When an N vacancy in a TiN(001)–a-HfO2–TiN(001) sandwich containing 5.2 surplus O atoms per nm² (at interface 1 in the electrode's terminating plane, bound to 1 Hf + 5 Ti, defect density 8.6×10¹³ per cm²) is calculated with hybrid DFT (HSE06) (remark: one site in one model; the defect moves or rebonds away from this site; not checked against measurements), the formation energy at the electrode's Fermi level (against N2 molecules) is 1.33 eV.